We ran r2SCAN on r2SCAN+rVV10 geometries on one HF molecule in silicon (amorphous, hydrogenated, 10 at.% H, cell formula H<sub>12</sub>Si<sub>108</sub>) (in the bottleneck ring (10 Si) of one supercell, centered 2.08 Å from the nearest atom of the undistorted network, nearest contact 2.29 Å (H–Si)) (remark: not checked against measurements; a learned potential made the glass; for the intact gas, which may also react with the glass) and found that its energy barrier for permeation from the gas phase to the highest saddle point on the most favourable path through the glass is 3.46 eV and its E<sub>TS</sub> − E<sub>min</sub> for diffusion (TS: highest point of the easiest path through the glass, min: lowest-energy site) is 3.68 eV.
When one Xe atom in porous low-k organosilicate glass (SiCOH) with two methyl groups per three Si atoms (simulated as Si<sub>27</sub>C<sub>18</sub>O<sub>45</sub>H<sub>54</sub>) (single-cell bottleneck, center-to-nearest-atom distance 2.45 Å in the pristine glass, closest approach 2.88 Å between Xe and H) is calculated with r2SCAN+rVV10 (remark: not checked against measurements; the glass is a bond-switching model; the top is approximate, as no saddle converged), the energy barrier for permeation from the gas phase to the highest saddle point on the most favourable path through the glass is -0.07 eV, the E<sub>TS</sub> − E<sub>min</sub> for diffusion (TS: highest point of the easiest path through the glass, min: lowest-energy site) is 0.25 eV and the zero-point vibrational energy correction to the permeation barrier height is 0.01 eV.
When one HF molecule in a-SiO<sub>2</sub> with a low mass density (bottleneck of one cell, ring = 11 Si + 11 O, d(bottleneck center–nearest atom) = 2.77 Å in the unperturbed host, guest–host d<sub>min</sub> = 1.93 Å for H···O) is calculated with rev-vdW-DF2 on r2SCAN+rVV10 geometries (remark: not checked against measurements; the glass is a bond-switching model; one of the path's saddles is unconfirmed, so the barrier may be too low; a lower path may be missing), the energy barrier for permeation from the gas phase to the highest saddle point on the most favourable path through the glass is -0.18 eV and the E<sub>TS</sub> − E<sub>min</sub> for diffusion (TS: highest point of the easiest path through the glass, min: lowest-energy site) is 0.27 eV.
We ran r2SCAN on r2SCAN+rVV10 geometries on one Kr atom in amorphous sp²-bonded BN (at one cell's bottleneck, in a ring of 7 B and 7 N atoms, centred 0.92 Å from the nearest atom of the undisturbed glass, closest contact Kr to B 1.93 Å) (remark: not checked against measurements; the glass is a bond-switching model; bonds of the glass change) and found that its energy barrier for permeation from the gas phase to the highest saddle point on the most favourable path through the glass is 6.81 eV and its E<sub>TS</sub> − E<sub>min</sub> for diffusion (TS: highest point of the easiest path through the glass, min: lowest-energy site) is 6.73 eV.
We ran r2SCAN+rVV10 on one HCl molecule in Si<sub>36</sub>N<sub>22</sub>C<sub>28</sub>H<sub>54</sub> model of a-SiCN:H at 39 at% H (in the limiting constriction of one cell, whose centre lies 0.97 Å from the nearest atom of the undistorted network, shortest contact 1.86 Å for H···H) (remark: not checked against measurements; the glass is a bond-switching model; for the intact gas, which may also react with the glass; the gas reacts beyond the saddle; one of the path's saddles is unconfirmed, so the barrier may be too low; the top is approximate, as no saddle converged) and found that its energy barrier for permeation from the gas phase to the highest saddle point on the most favourable path through the glass is 0.66 eV, its E<sub>TS</sub> − E<sub>min</sub> for diffusion (TS: highest point of the easiest path through the glass, min: lowest-energy site) is 1.04 eV and its zero-point vibrational energy correction to the permeation barrier height is 0.05 eV.
We ran PBE0-D3(BJ) on r2SCAN+rVV10 geometries on one HF molecule in hydrogenated amorphous silicon nitride (SiN:H) with 20% H (modelled as Si44N62H26) (at one cell's bottleneck, in a ring of 9 Si and 9 N atoms, centred 1.58 Å from the nearest atom of the undisturbed glass, closest contact H to N 1.40 Å) (remark: not checked against measurements; the glass is a bond-switching model; for the intact gas, which may also react with the glass) and found that its energy barrier for permeation from the gas phase to the highest saddle point on the most favourable path through the glass is -0.04 eV and its E<sub>TS</sub> − E<sub>min</sub> for diffusion (TS: highest point of the easiest path through the glass, min: lowest-energy site) is 0.56 eV.
When one Xe atom in hydrogenated amorphous silicon-carbon alloy (a-SiC:H) with 42 at.% H (model composition Si<sub>40</sub>C<sub>44</sub>H<sub>60</sub>) (single-cell bottleneck, center-to-nearest-atom distance 1.45 Å in the pristine glass, closest approach 2.53 Å between Xe and H) is calculated with rev-vdW-DF2 on r2SCAN+rVV10 geometries (remark: not checked against measurements; the glass is a bond-switching model), the energy barrier for permeation from the gas phase to the highest saddle point on the most favourable path through the glass is 2.15 eV and the E<sub>TS</sub> − E<sub>min</sub> for diffusion (TS: highest point of the easiest path through the glass, min: lowest-energy site) is 2.02 eV.
We ran PBE0-D3(BJ) on r2SCAN+rVV10 geometries on one He atom in a-C:H with 36 at.% H (modeled as C<sub>96</sub>H<sub>54</sub>) (one simulation cell's bottleneck, ring of 21 C atoms, centered 1.48 Å from the closest atom of the pristine glass, closest contact He···H = 1.77 Å) (remark: not checked against measurements; the glass is a bond-switching model) and found that its energy barrier for permeation from the gas phase to the highest saddle point on the most favourable path through the glass is 0.42 eV and its E<sub>TS</sub> − E<sub>min</sub> for diffusion (TS: highest point of the easiest path through the glass, min: lowest-energy site) is 0.47 eV.
We ran PBE0-D3(BJ) on r2SCAN+rVV10 geometries on one Xe atom in B/P co-doped amorphous silica (3 B and 2 P per 14 Si, Si<sub>28</sub>B<sub>6</sub>P<sub>4</sub>O<sub>75</sub> supercell) (in the ring of 5 Si, 2 B and 7 O forming one cell's limiting constriction, whose centre lies 2.01 Å from the nearest atom of the undistorted network, shortest contact 2.71 Å for Xe···O) (remark: not checked against measurements; the glass is a bond-switching model; bonds of the glass change; counted from a lower form of the glass) and found that its energy barrier for permeation from the gas phase to the highest saddle point on the most favourable path through the glass is 3.35 eV and its E<sub>TS</sub> − E<sub>min</sub> for diffusion (TS: highest point of the easiest path through the glass, min: lowest-energy site) is 3.48 eV.
When one H2 molecule in a-Si<sub>4</sub>O<sub>5</sub>N<sub>2</sub> (in the ring of 7 Si, 3 N and 4 O forming one cell's limiting constriction, whose centre lies 2.22 Å from the nearest atom of the undistorted network, shortest contact 2.25 Å for H···O) is calculated with rev-vdW-DF2 on r2SCAN+rVV10 geometries (remark: not checked against measurements; a learned potential made the glass), the energy barrier for permeation from the gas phase to the highest saddle point on the most favourable path through the glass is 0.30 eV and the E<sub>TS</sub> − E<sub>min</sub> for diffusion (TS: highest point of the easiest path through the glass, min: lowest-energy site) is 0.42 eV.
When one Ne atom in amorphous silicon oxycarbide with 9% C and no H (modelled as Si42C10O64) (at one cell's bottleneck, in a ring of 6 Si, 1 C and 5 O atoms, centred 1.73 Å from the nearest atom of the undisturbed glass, closest contact Ne to O 2.27 Å) is calculated with rev-vdW-DF2 on r2SCAN+rVV10 geometries (remark: not checked against measurements; the glass is a bond-switching model), the energy barrier for permeation from the gas phase to the highest saddle point on the most favourable path through the glass is 1.31 eV and the E<sub>TS</sub> − E<sub>min</sub> for diffusion (TS: highest point of the easiest path through the glass, min: lowest-energy site) is 1.42 eV.
We ran rev-vdW-DF2 on r2SCAN+rVV10 geometries on one CO molecule in Si<sub>32</sub>C<sub>16</sub>O<sub>48</sub>H<sub>32</sub> model of organosilicate glass (SiCOH) in which one bridge in four is CH<sub>2</sub> (bottleneck of one cell, ring = 7 Si + 7 O, d(bottleneck center–nearest atom) = 2.46 Å in the unperturbed host, guest–host d<sub>min</sub> = 2.69 Å for C···O) (remark: not checked against measurements; the glass is a bond-switching model) and found that its energy barrier for permeation from the gas phase to the highest saddle point on the most favourable path through the glass is 0.48 eV and its E<sub>TS</sub> − E<sub>min</sub> for diffusion (TS: highest point of the easiest path through the glass, min: lowest-energy site) is 0.75 eV.
We ran rev-vdW-DF2 on r2SCAN+rVV10 geometries on one CO molecule in amorphous Si<sub>36</sub>O<sub>75</sub>H<sub>6</sub> cell representing SiO<sub>2</sub> with one OH per six silicon atoms (single-cell bottleneck, center-to-nearest-atom distance 2.35 Å in the pristine glass, closest approach 2.55 Å between C and O) (remark: not checked against measurements; the glass is a bond-switching model; one of the path's saddles is unconfirmed, so the barrier may be too low) and found that its energy barrier for permeation from the gas phase to the highest saddle point on the most favourable path through the glass is 0.40 eV and its E<sub>TS</sub> − E<sub>min</sub> for diffusion (TS: highest point of the easiest path through the glass, min: lowest-energy site) is 0.72 eV.
When one N2 molecule in amorphous SiBCN network in which 8% of the atoms are hydrogen (simulation cell Si<sub>28</sub>B<sub>24</sub>N<sub>54</sub>C<sub>8</sub>H<sub>10</sub>) is calculated with rev-vdW-DF2 on r2SCAN+rVV10 geometries (remark: not checked against measurements; the glass is a bond-switching model; for the intact gas, which may also react with the glass; in some cells what the saddle joins is unconfirmed, or the top is approximate, as no saddle converged, or counted from a lower form of the glass), the permeation energy barrier ΔE<sub>perm</sub> (top of the easiest pathway through the glass, with the free gas as zero), median value for 5 cells is 1.39 eV.
When one Ar atom in organosilicate glass (SiCOH) with one methyl group to each Si (modelled as Si22C22O33H66) (at one cell's bottleneck, centred 1.87 Å from the nearest atom of the undisturbed glass, closest contact Ar to H 2.63 Å) is calculated with PBE0-D3(BJ) on r2SCAN+rVV10 geometries (remark: not checked against measurements; the glass is a bond-switching model), the energy barrier for permeation from the gas phase to the highest saddle point on the most favourable path through the glass is 0.18 eV and the E<sub>TS</sub> − E<sub>min</sub> for diffusion (TS: highest point of the easiest path through the glass, min: lowest-energy site) is 0.33 eV.
We ran r2SCAN+rVV10 on one Ne atom in PSG with a 1:8 P:Si atomic ratio (modeled as Si<sub>32</sub>P<sub>4</sub>O<sub>74</sub>) (remark: not checked against measurements; the glass is a bond-switching model; in some cells the top is approximate, as no saddle converged) and found that its permeation energy barrier ΔE<sub>perm</sub> (top of the easiest pathway through the glass, with the free gas as zero), median value for 5 cells is 0.27 eV, its zero-point-corrected permeation barrier (maximum along the most favorable pathway through the glass, referenced to the isolated gas-phase species, median of 5 simulation cells) is 0.29 eV, its median of E<sub>TS</sub> − E<sub>min</sub> for diffusion over 5 cells (TS: highest point of the easiest path through the glass, min: lowest-energy site) is 0.42 eV and its E<sub>top</sub> − E<sub>site</sub> for diffusion, ZPE included (highest point of the easiest path through the glass above the lowest-energy site, 5-cell median) is 0.44 eV.